[r2SCAN meta-GGA] Al on Hf's site in a stack of monoclinic HfO₂(010) between TiN(001) electrodes, within the monoclinic HfO₂ layer, d = 8.5 Å from the electrode's outermost plane, interface 1, 7 O neighbours, 9.4×10¹³ cm^-2 (remark: one site in one model): charge state at the electrode Fermi level = -1 e, number of electrons the electrode gains from the defect, from Bader analysis = -0.45, Bader charge on Al = 2.59 e, shortest bond distance from the Al atom, to a neighboring O = 1.84 Å
[LAK on r²SCAN geometries] low-density non-crystalline InGaZnO₄ (mass density 4.75 g/cm³), O atom (bonded to 3 In and 1 Ga; 3.66 Å from the defect) at an O vacancy holding one H (charge -1; as H on metal; the missing O was bonded to 1 In, 1 Ga and 1 Zn; nearest metals Zn at 1.6 Å, Ga at 2.0 Å, In at 2.5 Å, Ga at 3.2 Å and Zn at 3.7 Å) (remark: such values missed their lab check; a learned potential made the glass; metals trap two of the electrons, and in HSE06 such forms are almost never as stable as charge +1; the sign means little, as η is near 1): nuclear quadrupole coupling constant C_Q of ¹⁷O = 2.29 MHz
[RPBE//rev-vdW-DF2] elementary step N₂H₄* → NH₂NH* + H* on Ru(0001) precovered with 1.9 cyclopentadienyl groups per nm², slab cell with a surface area of 1.59 nm²: activation energy from the adsorbed reactant = 0.74 eV, reverse activation barrier from the separately adsorbed products = 1.51 eV
[ωB97M-V/C-PCM//B3LYP-D4] the aqueous reaction Si(CH3)2(NH2)(NHSiH3) + HF → SiF(CH3)2(NH2) + SiH3(NH2), undissociated molecules at 1 mol/L in pure water, no explicit solvent (remark: checked against only a few measurements): Gibbs free energy of reaction at 25 °C = -88.5 kJ/mol
[RPBE//rev-vdW-DF2] step Si₃H₈* + Cl* → SiH₃SiH₂SiH₂* + HCl* on the Si-terminated (112) facet of the tetragonal phase of MoSi₂ (remark: not checked against measurements): reaction energy for separately adsorbed reactants and products = 0.60 eV
[CCSD(T)//ωB97X-D3(BJ)] CF₃⁻ formation through loss of neutral C₂H₅ in DEA to gaseous CF₃CH₂CH₃, parent molecule: 1,1,1-trifluoropropane (remark: not checked against measurements): 0 K thermochemical threshold energy = 2.58 eV
[PBEsol ΔSCF on r²SCAN+rVV10 geometries] fluorinated monoclinic HfO₂(1̄11) surface (18.3 F/nm²), surface Hf atom (bonded to 4 F and 4 O; 2.2 Å below the adsorbate-free surface's top heavy atom) beside intact adsorbed Mo(CO)6, areal coverage of 0.76 per square nanometer (remark: its lab check passed, but had no case like this; the surface is metastable, as it has a lower form; a bond of the surface opens; less sure, as electrons probably drifted into a level that the hole pulls down; less sure for a transition metal in a compound): Hf 4f7/2 binding energy shift relative to the substrate peak = 0.94 eV
[detailed balance with unit sticking on r²SCAN+rVV10//rev-vdW-DF2] atomic fluorine adsorbed on molybdenum (110) (remark: the same calculation in rev-vdW-DF2 missed its lab check on binding energies): common logarithm of the desorption rate coefficient k_des in s⁻¹ at 200 °C = -39.7, common logarithm of the desorption rate coefficient k_des in s⁻¹ at 300 °C = -30.3, common logarithm of the desorption rate coefficient k_des in s⁻¹ at 400 °C = -23.6
[rev-vdW-DF2//r²SCAN+rVV10] amorphous SiO₂ with an areal OH density of 4.1 groups/nm², reaction O-H* + SiH3(NEt2) → O-SiH3* + HNEt2 (first ligand exchange), in-plane supercell area 1.45 nm² (remark: r2SCAN+rVV10 missed its lab check on barriers; one patch of a glass that a learned potential made): Ea (relative to an intermediate) = 0.37 eV, ETS − E(separated reactants) = -0.78 eV, Eb,rev referenced to the adsorbed products = 0.36 eV, Ea,overall incl. desorption (largest energy increase from any state to a later one) = 0.51 eV
[r²SCAN+rVV10] (0001) surface of wurtzite CoO bearing 5.7 bridging OH groups per square nanometre, representing cobalt native oxide, reaction O-H* + Mo(NMe2)4 → O-Mo(NMe2)3* + HNMe2 (Mo(NMe2)4 = tetrakis(dimethylamido)molybdenum), in-plane cell area 1.40 nm² (remark: this method missed its lab check on barriers; a spin crossing wasn't calculated; an electron probably moves on adsorption; includes a rearrangement of the surface): activation barrier from the adsorbed state = 0.33 eV
[HSE06 hybrid DFT] interstitial H in amorphous In-Ga-Zn oxide (In:Ga:Zn = 2:3:1), mean over samples (remark: a learned potential made the glass; the activation energy is too high, to judge by measurements): Em (long-range, from the deepest site), q = +1 = 1.43 eV
[r2SCAN meta-GGA] amorphous Ga-Zn oxide (Ga:Zn = 5:1), Ga atom (neighbours O at 1.89, 1.89, 1.91 and 1.93 Å; nearest metal Ga at 3.03 Å; 4.75 Å from the defect) at an O vacancy (charge +1; the missing O was bonded to 2 Ga and 1 Zn; nearest metals Ga at 1.7 Å, Ga at 2.5 Å, Zn at 2.8 Å, Ga at 3.4 Å and Ga at 3.6 Å) (remark: a learned potential made the glass; it may ionize in a larger cell; this form is never the stable one in HSE06): s-channel spin population in the atom's projector augmented-wave sphere = 0.036 electrons, α minus β p-electron population in the atom's PAW sphere = 0.029 electrons, d-projected spin population within the atomic PAW sphere = 0.011 electrons
[HSE06-D3(BJ)//r²SCAN+rVV10] hydroxylated monoclinic ZrO2(-111), with 4.5 bridging OH per nm², reaction O-H* + Si(nPr)(OMe)3 → O-Si(nPr)(OMe)2* + MeOH (Si(nPr)(OMe)3 = trimethoxy(propyl)silane), 1.33 nm² cell (remark: not checked against measurements): reaction energy from the separated reactants to the adsorbed products = -2.29 eV, reaction energy including product desorption, relative to the separated reactants = -1.39 eV, desorption energy E_des of the gas-phase product = 0.89 eV
[rev-vdW-DF2] the reaction Ni(CH2CHCH2)(Cp)* → Ni(CH2CHCH2)* + (Cp)* on Ni(111) (remark: this method puts whole depositions too far uphill): reaction energy for separately adsorbed reactants and products = -1.50 eV
[ωB97M-V//ωB97X-D3(BJ)] dipolar dissociation (DD) channel e⁻ + ZrCl₂(OH) → Cl⁻ + [ZrCl(OH)]⁺ + e⁻ (gas phase) (remark: not checked against measurements): 0 K thermochemical threshold energy = 8.44 eV
[LC-ωPBE-D3(BJ)/SMD//B3LYP-D4] the aqueous cleavage of the Si-O bond of SiF3-OSO2OH (a cluster model of SiO2 in sulfuric acid) by acid hydrolysis with H3O⁺, 3 further explicit waters, etchant at 1 mol/L, associative path (remark: this method missed its lab check; a lower path may exist; probably too high, as the hydronium must stay beside the bond): activation free energy at 25 °C (largest rise from the reactants or any earlier minimum) = 22.5 kJ/mol, log₁₀(k_TST/s⁻¹) per bond (25 °C, [etchant] = 1 M) = 8.8
[RPBE//r²SCAN+rVV10] bare buckled-dimer Ge(100), p(2×2) cell, following HBr adsorption to 1.6 × 10¹⁴ molecules cm⁻², 1.28 nm² slab cell (remark: r2SCAN+rVV10 missed its lab check on level shifts): vacuum level offset between the modified and unmodified surfaces (modified minus unmodified), referenced to the bulk-like region of the slab = 0.46 eV
[transition-state theory on r²SCAN-D4//PBE0-D3(BJ)] gas-phase reaction BEtCl2 → BHCl2 + C2H4 (remark: not checked against measurements): common logarithm of the unimolecular rate coefficient in the high-pressure limit (s⁻¹), 200 °C = -7.4, common logarithm of the unimolecular rate coefficient in the high-pressure limit (s⁻¹), 300 °C = -3.9, common logarithm of the unimolecular rate coefficient in the high-pressure limit (s⁻¹), 400 °C = -1.4
[B2GP-PLYP-D3(BJ)//ωB97X-D3(BJ)] the gas-phase dissociative electron attachment e⁻ + OH → O + H⁻ (remark: not checked against measurements): 0 K thermochemical threshold energy = 3.76 eV
[r2SCAN meta-GGA] alpha-Al₂O₃ (space group R3̄c), nearest-neighbor F(O)–V(O) pair, most stable geometry for each charge state (remark: not checked against measurements): lowest diagonal component of the elastic dipole tensor in its principal axes, for charge state -1 and a Fermi level at the valence band edge (positive if it swells the crystal) = 5.3 eV, P2 (principal elastic dipole components ordered P1 ≤ P2 ≤ P3, positive = expansive), q = -1, EF = E_VBM = 10.4 eV, largest principal elastic dipole component, q = -1, Fermi level referenced to and set at the VBM (positive sign for lattice dilation) = 25.0 eV
[optB88-vdW//r²SCAN+rVV10] clean W(110) surface, reaction Hf(NMe2)4 → Hf(NMe2)3* + NMe2* (Hf(NMe2)4 = tetrakis(dimethylamido)hafnium) at a full inhibitor layer of diethyl sulfide (bound by Et2S → C2H5S* + C2H5*; 2.7 per nm²), in-plane cell area 1.48 nm² (remark: not checked against measurements; the inhibitors move aside, over an unknown barrier): energy of the transition state with respect to the separated reactants = 1.63 eV, activation barrier from the adsorbed state = 2.56 eV, ETS(inhibited) − ETS(uninhibited), each at its best site = 4.59 eV, reaction energy from the separated reactants to the adsorbed products = 1.06 eV
[RPBE] HfRuP (space group P-62m) (remark: the lattice has imaginary phonons at 295 K in one or more functionals): length of lattice vector a = 6.4702 Å, c lattice constant = 3.8105 Å [measured: a = 6.414, c = 3.753 Å (ordered Fe2P type)]
[harmonic transition-state theory on r²SCAN+rVV10//rev-vdW-DF2] dissociation of adsorbed CHCHCHCCH into adsorbed CHCHCCH and CH on Ni/Si-terminated NiSi(010) (lattice parameters b < a < c) (remark: the same calculation in rev-vdW-DF2 missed its lab check on barriers): log10(kf/s⁻¹) at 200 °C = -1.1, log10(kf/s⁻¹) at 300 °C = 1.3, log10(kf/s⁻¹) at 400 °C = 3.1, log10 of the site-normalized backward rate constant in s⁻¹ at unit coverages, 300 °C = -2.9
[RPBE on rescaled r²SCAN geometries] cubic Al (space group Fm3̄m), suspended 2.66 nm diameter [110]-oriented nanowire, periodic cell of 99 atoms, current parallel to the wire, at 300 K (remark: not checked against measurements; the k-mesh may miscount a channel): ballistic conductance Gb = 68.2 G₀, ballistic Landauer conductance per cross-sectional area G/A = 0.914 ×10¹⁵ S/m², ballistic conductance per area normalized to the bulk value = 0.634, σ/σ_bulk in the constant relaxation time approximation with τ = τ_bulk = 0.446
[r²SCAN+rVV10] anatase TiO₂(001) hydroxylated to 4.7 terminal OH groups/nm², N atom (in NH4, which has no bond to the surface; bonded to 4 H; donating 3 H bonds to O) of reacted NH3 (turned into NH4 (with H from the slab, with no bond to the surface)), areal coverage of 0.78 per square nanometer (remark: the real surface's full reconstruction is left out; other products may be lower): shortest N-H bond distance = 1.01 Å, largest bond length d(N–H) = 1.07 Å, r(H···O) of the shortest donated H-bond = 1.60 Å, vertical offset Δz from the highest non-H atom of the pre-adsorption surface = 1.4 Å
[ωB97M-V//ωB97X-D3(BJ)] the gas-phase dissociative electron attachment e⁻ + Zn(OH)(acac) → Zn(OH) + acac⁻, acac: acetylacetonato (remark: not checked against measurements): 0 K thermochemical threshold energy = 1.38 eV
[PBE0-D3(BJ)] gaseous SnCl2(PMe3): Sn-L bond length (L bound through Cl) = 2.440 Å, Sn-L bond length (L bound through P) = 2.698 Å, IAO charge on the central Sn = 0.53 e, QTAIM charge on the central Sn = 1.07 e
[r2SCAN meta-GGA] cubic Cu (space group Fm3̄m), stretched along [100] with all other stress components relaxed to a constant 4 GPa hydrostatic pressure, stress and strain in excess of their hydrostatic values: true stress at 1% elongation = 0.94 GPa, true stress at 2.5% elongation = 2.48 GPa, true stress at 5% elongation = 5.35 GPa, true stress at 7.5% elongation = 8.38 GPa
[r²SCAN-D4/SMD//B3LYP-D4] aqueous cleavage of the Si-Cl bond of Si(OSiH3)(OH)2-Cl (a cluster model of SiO2 with leftover Cl) by acid hydrolysis with H3O⁺, explicit solvation by 3 further H2O, 1 mol dm⁻³ etchant, by an associative mechanism (remark: this method missed its lab check; probably too high, as the hydronium must stay beside the bond): activation free energy at 25 °C (largest rise from the reactants or any earlier minimum) = 60.8 kJ/mol, log₁₀(k_TST/s⁻¹) per bond (25 °C, [etchant] = 1 M) = 2.1
[r2SCAN meta-GGA] cubic RuAl (space group Pm3̄m), freestanding 1.12-nm-thick (111)-oriented thin film, thickness 13 atomic layers, two Al-terminated surfaces, plus an ordered top-side N adlayer, areal density 6.5 at./nm², T = 300 K, I ∥ [101̄], resolved by atomic-sphere weights (remark: the adsorbed layer is unstable against desorbing as molecules): proportion of the total ballistic conductance G_bal in atomic plane 6 from the top (a plane of ruthenium) = 13.6 %, proportion of the total ballistic conductance G_bal in atomic plane 7 from the top (a plane of aluminum) = 0.3 %, proportion of the total ballistic conductance G_bal in atomic plane 8 from the top (a plane of ruthenium) = 14.9 %, proportion of the total ballistic conductance G_bal in atomic plane 9 from the top (a plane of aluminum) = 0.5 %, proportion of the total ballistic conductance G_bal in atomic plane 10 from the top (a plane of ruthenium) = 16.4 %, proportion of the total ballistic conductance G_bal in atomic plane 11 from the top (a plane of aluminum) = 0.6 %
[RPBE on r²SCAN geometries] substitutional iridium on an tantalum site in a-Ni₅₀Ta₅₀, arithmetic mean over sites (remark: not checked against measurements; a learned potential made the glass; only 2 sites gave a value): substitution energy with bulk Ir and bulk Ta as reference states = -1.05 eV
[RPBE on r²SCAN geometries] tetragonal TaP (space group I4₁md), slip on (001) with slip vector [010], glide plane in the 1.90 Å interlayer gap (remark: not checked against measurements): γ_usf with in-plane atomic positions held fixed and relaxation along the plane normal = 2377 mJ/m²